Computed values

Compound  Symmetry  Method  Result
Br₅Ca₄N  C2/m, no. 12  HSE06  theoretical least direct gap 3.82 eV; theoretical band gap with spin-orbit coupling 3.78 eV
Br₄CuHgTl  P2₁/m, no. 11  r2SCAN+rVV10  theoretical least direct gap 1.27 eV; theoretical band gap with spin-orbit coupling 1.24 eV
CrO₃Rb₂  C2/c, no. 15  HSE06  theoretical least direct gap 3.47 eV
C₁₃H₁₄BrNO₂S₂  P1̄, no. 2  HSE06  theoretical least direct gap 3.02 eV; theoretical band gap with spin-orbit coupling 3.01 eV